Simulation summary

Q: What does DFT (r2SCAN) give for the (110) surface of BaRh2B2 [Fddd]?
A: The surface energy is 1.04 J/m2.